Simulation summary

The recoil ejection of GeH2 from the surface of Si0.5Ge0.5(100)-(2×1), with one H on each dimer atom, then modified (added HF: 0.8 per nm²) (kick along the outward normal to the group GeH2 as a whole, which has 1 Ge-Si and 1 Ge-Ge bonds to the surface and whose Ge lies 1.38 Å below the highest atom, 1.22 nm² cell at 0 K, one trajectory after a recoil of 5.391 eV) was studied in r2SCAN molecular dynamics, where its potential energy gained by the system at time 14.8 fs equals 0.80 eV, its potential energy gained by the system at time 29.8 fs equals 2.02 eV, its potential energy gained by the system at time 50.8 fs equals 3.31 eV, its potential energy gained by the system at time 85.3 fs equals 4.13 eV, its potential energy gained by the system at time 154.3 fs equals 4.51 eV and its potential energy gained by the system at time 289.3 fs equals 4.57 eV. The recoil ejection of F from the surface of Si(100)-(2×1) surface with one OH and one H per dimer (all OH on one side of the dimer row) after substitution of F for OH at 2.5 sites/nm² (one trajectory with 6.895 eV imparted along the outward normal to F lying 0.60 Å below the uppermost atom and held to the surface by 1 F-Si bond, 1.18 nm² surface cell at 0 K) was studied in r2SCAN molecular dynamics, where its potential energy gained by the system at time 6.72 fs equals 1.55 eV, its potential energy gained by the system at time 14.71 fs equals 3.18 eV, its potential energy gained by the system at time 23.71 fs equals 4.26 eV, its potential energy gained by the system at time 34.21 fs equals 4.98 eV, its potential energy gained by the system at time 47.71 fs equals 5.44 eV and its potential energy gained by the system at time 62.71 fs equals 5.57 eV. Within r2SCAN molecular dynamics, one impact of a neutral 6.8 eV Xe atom on clean Pt(111) surface (incident angle 45° (0° = normal), undeflected path 1.08 Å from one Pt and 1.87 Å from a second, both in the top layer, sample at 0 K, depths referenced to the topmost host atom, negative outward) (remark: one trajectory, not a mean) is found to have a potential energy gained by the system at time 129.6 fs of 2.86 eV, a potential energy gained by the system at time 135.6 fs of 2.72 eV, a potential energy gained by the system at time 193.4 fs of 1.78 eV, a potential energy gained by the system at time 247.1 fs of 1.92 eV, a potential energy gained by the system at time 273.9 fs of 1.70 eV and a potential energy gained by the system at time 327.8 fs of 1.13 eV. Within r2SCAN molecular dynamics, one impact of a neutral 15 eV He atom on clean W(100) surface (incident at 90° to the surface plane, undeflected path 1.16 Å from one W and 1.63 Å from a second, both in the topmost layer, target temperature 0 K, depth increasing inward from the highest host atom) (remark: one trajectory, not a mean) is found to have a potential energy gained by the system at time 58.7 fs of 2.28 eV, a potential energy gained by the system at time 103.3 fs of 3.04 eV and a potential energy gained by the system at time 145.3 fs of 2.98 eV. One impact of a neutral 15 eV Ar atom on rearranged form of amorphous SiO2 with F (incident along the normal, aimed at a point 0.1 Å from the middle of the widest gap between the top atoms, on a line that passes 1.84 Å from F 0.5 Å below the top and 1.56 Å from O 1.2 Å below the top, slab at 0 K, depths below the host's highest atom, negative above it) was studied in r2SCAN molecular dynamics (remark: the total energy wasn't well conserved; one trajectory, not a mean; a learned potential made the glass), where its potential energy gained by the system at time 522.5 fs equals 2.37 eV, its potential energy gained by the system at time 564.5 fs equals 2.36 eV and its potential energy gained by the system at time 606.5 fs equals 1.87 eV. One impact of a neutral 25 eV Ar atom on clean (-111) surface of monoclinic HfO₂ (normal incidence, impact parameters 0.83 Å to O (1.0 Å deep) and 1.46 Å to Hf (1.5 Å deep), slab at 0 K, depth measured from the topmost host atom, positive inward) was studied in r2SCAN molecular dynamics (remark: one trajectory, not a mean), where its potential energy gained by the system at time 1.2 fs equals -0.03 eV, its potential energy gained by the system at time 7.1 fs equals 0.00 eV, its potential energy gained by the system at time 13 fs equals 0.45 eV, its potential energy gained by the system at time 19.1 fs equals 2.99 eV, its potential energy gained by the system at time 25.9 fs equals 8.06 eV and its potential energy gained by the system at time 36.3 fs equals 14.16 eV. One impact of a neutral 35 eV Ar atom on clean Cu(111) surface (incident at 90° to the surface plane, undeflected path 0.71 Å from one Cu and 1.90 Å from a second, both in the topmost layer, target temperature 0 K, depth increasing inward from the highest host atom) was studied in r2SCAN molecular dynamics (remark: one trajectory, not a mean), where its potential energy gained by the system at time 29.8 fs equals 9.43 eV, its potential energy gained by the system at time 43 fs equals 14.30 eV, its potential energy gained by the system at time 69 fs equals 14.80 eV, its potential energy gained by the system at time 81.4 fs equals 14.11 eV, its potential energy gained by the system at time 93.6 fs equals 16.73 eV and its potential energy gained by the system at time 118 fs equals 18.15 eV. The recoil ejection of AlF from the surface of fluorinated α-Al2O3(0001), with 15.3 bridging F per nm² (kick along the outward normal to the group AlF as a whole with ligands that it shared with its neighbours, which has 3 Al-O, 2 Al-F and 1 F-Al bonds to the surface and whose Al lies 0.84 Å below the highest atom, 1.37 nm² cell at 0 K, one trajectory after a recoil of 7.416 eV) was studied in r2SCAN molecular dynamics (remark: may be off, as the trajectory didn't conserve energy well), where its potential energy gained by the system at time 154.67 fs equals 5.32 eV.